At the DD-PBE0 on HSE06 geometries level, a nearest-neighbor P_Si–V_Si pair in 4H-SiC (space group P6_3mc) (4H polytype, charge 0, spin 3/2, on the hexagonal site of Si and the quasi-cubic site of Si, about Cs symmetry, nucleus: C with 3 Si at 1.83 to 1.84 Å, with the most spin) shows an A_iso(¹³C) of 38.1 MHz, a dipolar ¹³C hyperfine coupling constant T (A∥ = a_iso + 2T) of 19.2 MHz and a net unpaired spin inside the atomic Voronoi polyhedron of 0.671 electrons.